Computed values

| Crystal | Symmetry | Method | Volume [Å³/atom] |
|---|---|---|---|
| TaScFeO5 | P21 | r2SCAN+U | 12.9 |
| FeMoO3 | R-3 | r2SCAN+U | 11.8 |
| Al3Rb3Si20 | Pm-3n | LAK | 22.2 |
| In3O5 | P3 | r²SCAN | 12.8 |